First-principles data

Calculations on $\mathrm{Ti_{Zr}}$ in monoclinic ZrO$_{2}$ (space group P2$_{1}$/c) (charge -1, spin 1/2, about C1 symmetry, nucleus: Zr with 7 O at 2.08 to 2.27 Å, 3.45 Å from the atom with the most spin) with DD-PBE0 on HSE06 geometries yield a spin density integrated over the atom's Voronoi cell of 0.003 electrons.
With PBEsol on HSE06 geometries, we obtain for La on Zr's site next to W on Hf's site in HfZrO4 (space group Pc) (polar orthorhombic phase, Hf and Zr in alternate (001) planes, charge -2, spin 3/2, about C1 symmetry, nucleus: W with 6 O at 2.05 to 2.21 Å, part of the defect and with the most spin) a spin density integrated over the atom's Voronoi cell of 1.930 electrons.
With PBEsol on HSE06 geometries, we obtain for Tc on Sn's site in rutile SnO2 (space group P42/mnm) (charge 0, spin 3/2, about D2h symmetry, nucleus: Sn with 6 O at 2.06 to 2.07 Å, 3.71 Å from the atom with the most spin, mean of 4 alike, the higher in isotropic coupling's size of 2 such) a spin density integrated over the atom's Voronoi cell of 0.004 electrons.
Calculations on $\mathrm{S_{O}}$–$\mathrm{Ta_{Hf}}$ in monoclinic HfO$_{2}$ (space group P2$_{1}$/c) (charge 0, spin 1/2, on the O site with 3 Hf at a mean 2.08 Å, about C1 symmetry, nucleus: Hf with 7 O at 2.04 to 2.24 Å, 3.35 Å from the atom with the most spin) with DD-PBE0 on HSE06 geometries yield a spin density integrated over the atom's Voronoi cell of 0.011 electrons.
Calculations on $\mathrm{Ga_{Si}}$–$\mathrm{Pt_{Si}}$ in Si (charge 0, spin 1/2, about Cs symmetry, nucleus: Si with 4 Si at 2.35 to 2.36 Å, 5.99 Å from the atom with the most spin, mean of 2 alike) with HSE06 yield a spin density integrated over the atom's Voronoi cell of 0.019 electrons, a s-orbital spin population in the atom's PAW sphere of 0.002 electrons, an integrated p spin density inside the atomic PAW sphere of 0.007 electrons and a N$_{d}$↑ − N$_{d}$↓ in the atom's PAW sphere of 0.001 electrons.
With r²SCAN on HSE06 geometries, we obtain for B on N's site in BN (space group F-43m) (charge +1, spin 1/2, about Cs symmetry, nucleus: N with 4 B at 1.52 to 1.58 Å, 2.64 Å from the atom with the most spin, mean of 2 alike) (remark: the ground state is unsure) a spin density integrated over the atom's Voronoi cell of 0.037 electrons.
Calculations on $\mathrm{B_{Si}}$–$\mathrm{Si_{Hf}}$ in hafnon (HfSiO$_{4}$) (charge -2, spin 1/2, about Cs symmetry, nucleus: Si with 3 O at 1.75 to 1.80 Å, part of the defect and with the most spin) with PBEsol on HSE06 geometries yield a spin density integrated over the atom's Voronoi cell of 0.569 electrons.
Calculations on $\mathrm{F_{O}}$–$\mathrm{Ge_{Al}}$ in α-Al$_{2}$O$_{3}$ (charge -1, spin 1/2, about C1 symmetry, nucleus: F with 3 Al at 1.80 to 2.02 Å, part of the defect, 2.24 Å from the atom with the most spin) with r²SCAN on HSE06 geometries (remark: this charge is never the stable one) yield a spin density integrated over the atom's Voronoi cell of 0.015 electrons.
Calculations on a complex of a Si-on-C antisite defect and vanadium incorporated on the Si sublattice in 4H-SiC (4H polytype, charge +2, spin 1/2, on the hexagonal site of C and the hexagonal site of Si, about Cs symmetry, nucleus: Si with 4 C at 1.82 to 1.95 Å and 1 V at 2.42 Å, 2.42 Å from the atom with the most spin, mean of 2 alike) with HSE06 yield a spin density integrated over the atom's Voronoi cell of 0.009 electrons, an integrated p spin density inside the atomic PAW sphere of 0.002 electrons and a N$_{d}$↑ − N$_{d}$↓ in the atom's PAW sphere of 0.002 electrons.
Calculations on $\mathrm{Zr_{Al}}$–$\mathrm{Vac_{Al}}$ in aluminum nitride AlN (charge 0, spin 1, about Cs symmetry, nucleus: Al with 4 N at 1.87 to 1.89 Å, 1.87 Å from the atom with the most spin, mean of 2 alike, the lower in isotropic coupling's size of 2 such) with DD-PBE0 on HSE06 geometries yield a spin density integrated over the atom's Voronoi cell of 0.001 electrons.
Calculations on C on Si's site next to S on O's site in alpha-quartz SiO2 (space group P3221) (charge -1, spin 1/2, about C1 symmetry, nucleus: Si with 4 O at 1.60 to 1.62 Å, 2.92 Å from the atom with the most spin) with HSE06 (remark: a lower, rearranged state exists) yield a spin density integrated over the atom's Voronoi cell of 0.018 electrons, a s-orbital spin population in the atom's PAW sphere of 0.004 electrons, an integrated p spin density inside the atomic PAW sphere of 0.006 electrons and a N$_{d}$↑ − N$_{d}$↓ in the atom's PAW sphere of 0.004 electrons.
Calculations on Os on Ti's site in tetragonal SrTiO3 (space group I4/mcm) (charge +1, spin 3/2, about C1 symmetry, nucleus: Os with 6 O at 1.93 to 1.96 Å, part of the defect and with the most spin) with DD-PBE0 on HSE06 geometries (remark: some of the distortion may be the host's own) yield a spin density integrated over the atom's Voronoi cell of 1.875 electrons.
Calculations on As on N's site next to Fe on Ga's site in wurtzite GaN (space group P63mc) (charge 0, spin 5/2, about C3v symmetry, nucleus: Fe with 3 N at 1.95 Å and 1 As at 2.30 Å, part of the defect and with the most spin) with HSE06 yield a spin density integrated over the atom's Voronoi cell of 4.000 electrons, a s-orbital spin population in the atom's PAW sphere of 0.020 electrons, an integrated p spin density inside the atomic PAW sphere of 0.089 electrons and a N$_{d}$↑ − N$_{d}$↓ in the atom's PAW sphere of 3.797 electrons.
With HSE06, we obtain for Cr on Si's site in Si2N2O (space group Cmc21) (charge 0, spin 1, about C1 symmetry, nucleus: Cr with 1 O at 1.73 Å and 3 N at 1.82 to 1.84 Å, part of the defect and with the most spin) a spin density integrated over the atom's Voronoi cell of 1.902 electrons, a s-orbital spin population in the atom's PAW sphere of 0.016 electrons, an integrated p spin density inside the atomic PAW sphere of 0.010 electrons and a N$_{d}$↑ − N$_{d}$↓ in the atom's PAW sphere of 1.886 electrons.
Calculations on $\mathrm{Al_{Y}}$–$\mathrm{Vac_{O}}$ in cubic Y$_{2}$O$_{3}$ (space group Ia$\bar{3}$) (charge +1, spin 1/2, on the Y site with 6 O at a mean 2.28 Å, about C1 symmetry, nucleus: Y with 5 O at 2.20 to 2.39 Å, 4.04 Å from the atom with the most spin) with DD-PBE0 on HSE06 geometries yield a spin density integrated over the atom's Voronoi cell of 0.194 electrons.
Calculations on $\mathrm{Nb_{Si}}$ in beta-Si$_{3}$N$_{4}$ (charge -1, spin 1, about Cs symmetry, nucleus: Si with 4 N at 1.67 to 1.76 Å, 3.02 Å from the atom with the most spin, mean of 2 alike) with r²SCAN on HSE06 geometries yield a spin density integrated over the atom's Voronoi cell of 0.035 electrons.
Calculations on $\mathrm{Re_{Ga}}$ in indium gallium zinc oxide InGaZnO$_{4}$ (space group P2/m) (Ga and Zn ordered in rows, charge +1, spin 3/2, about C1 symmetry, nucleus: Re with 5 O at 1.92 to 2.09 Å, part of the defect and with the most spin) with r²SCAN on HSE06 geometries yield a spin density integrated over the atom's Voronoi cell of 2.127 electrons.
With DD-PBE0 on HSE06 geometries, we obtain for $\mathrm{Zr_{Ga}}$ in gallium phosphide GaP (charge -1, spin 1, about Td symmetry, nucleus: Ga with 4 P at 2.33 to 2.37 Å, 3.91 Å from the atom with the most spin, mean of 12 alike) (remark: a mean over unlike nuclei or directions) a spin density integrated over the atom's Voronoi cell of 0.023 electrons.
With DD-PBE0 on HSE06 geometries, we obtain for $\mathrm{Si_{In}}$–$\mathrm{Vac_{In}}$ in indium phosphide InP (charge -1, spin 1/2, about C1 symmetry, nucleus: P with 3 In at 2.51 to 2.53 Å, 3.95 Å from the atom with the most spin) a spin density integrated over the atom's Voronoi cell of 0.036 electrons.
Calculations on Ir on Ga's site in zinc-blende GaAs (space group F-43m) (charge +1, spin 1/2, about C3v symmetry, nucleus: Ga with 4 As at 2.45 to 2.46 Å, 7.97 Å from the atom with the most spin, mean of 3 alike) with PBEsol on HSE06 geometries (remark: sensitive to the k-mesh) yield a spin density integrated over the atom's Voronoi cell of 0.006 electrons.
With DD-PBE0 on HSE06 geometries, we obtain for $\mathrm{Zr_{La}}$–$\mathrm{H_{i}}$ in hexagonal La$_{2}$O$_{3}$ (space group P$\bar{3}$m1) (charge +1, spin 1/2, about C1 symmetry, nucleus: Zr with 5 O at 2.05 to 2.22 Å and 1 H at 2.42 Å, part of the defect, 2.42 Å from the atom with the most spin) (remark: this charge is never the stable one) a spin density integrated over the atom's Voronoi cell of 0.284 electrons.
With r²SCAN on HSE06 geometries, we obtain for $\mathrm{F_{O}}$–$\mathrm{Y_{Ti}}$ in anatase TiO$_{2}$ (charge +1, spin 1/2, about C2v symmetry, nucleus: F with 2 Ti at 2.16 to 2.18 Å and 1 Y at 2.22 Å, part of the defect, 4.55 Å from the atom with the most spin) (remark: a lower, rearranged state exists) a spin density integrated over the atom's Voronoi cell of -0.001 electrons.
Calculations on $\mathrm{Bi_{Ge}}$–$\mathrm{S_{Ge}}$ in Ge (at the measured lattice, charge 0, spin 1/2, about Cs symmetry, nucleus: Ge with 4 Ge at 2.45 Å, 6.15 Å from the atom with the most spin, mean of 2 alike) with HSE06 (remark: this charge is never the stable one; sensitive to the k-mesh) yield a spin density integrated over the atom's Voronoi cell of 0.026 electrons, a s-orbital spin population in the atom's PAW sphere of 0.004 electrons, an integrated p spin density inside the atomic PAW sphere of 0.011 electrons and a N$_{d}$↑ − N$_{d}$↓ in the atom's PAW sphere of 0.001 electrons.
Calculations on $\mathrm{Li_{Ga}}$–$\mathrm{Ti_{Ga}}$ in β-Ga$_{2}$O$_{3}$ (charge 0, spin 1/2, on the Ga site with 4 O at a mean 1.84 Å and the Ga site with 6 O at a mean 2.00 Å, about C1 symmetry, nucleus: Ga with 6 O at 1.92 to 2.08 Å, 2.01 Å from the atom with the most spin) with r²SCAN on HSE06 geometries yield a spin density integrated over the atom's Voronoi cell of -0.007 electrons.